Computed values

monoclinic Y2CoGe3 (Cm, no. 8) was studied in DFT-r2SCAN, where its density equals 6.577 g/cm³, its mean distance to the nearest neighbour equals 2.528 Å, its lattice constant a equals 10.50 Å, its lattice constant b equals 4.155 Å, its lattice constant c equals 6.957 Å and its β of the conventional cell equals 130.8 °. rhombohedral CaLaZr2O6 (R32, no. 155) was studied in DFT-PBEsol, where its calculated band gap equals 0.00 eV. Within DFT-r2SCAN, L13 Pt3Cu is found to have a volume of 14.5 Å³ per atom. Within TASK, orthorhombic ordered Ge0.5Si0.5O2 (Cmmm, no. 65) (on the lattice of SnSiO4) is found to have a calculated smallest direct gap of 2.880 eV. tetragonal ordered Mg0.25Cd0.25Hg0.5S (I-42m, no. 121) was studied in WC, where its calculated smallest direct gap equals 0.623 eV. Within DFT-PBEsol, rhombohedral CoWF6 (R-3, no. 148) is found to have a lattice constant c of 13.91 Å, a density of 5.416 g/cm³ and a mean distance to the nearest neighbour of 1.953 Å. Within DFT-HSE06, tetragonal MnRh2Al3 (P4/mmm, no. 123) (+0.75% biaxial strain in the (001) plane) is found to have a magnetic moment of 0.53 μB per atom. Within DFT-PBEsol, orthorhombic CeCoSi2 (Cmcm, no. 63) is found to have a density of 6.501 g/cm³, a mean distance to the nearest neighbour of 2.480 Å, a lattice constant a of 3.987 Å, a lattice constant b of 16.44 Å, a lattice constant c of 3.979 Å and a mean distance from the Ce site to its 15 nearest neighbours of 3.097 Å.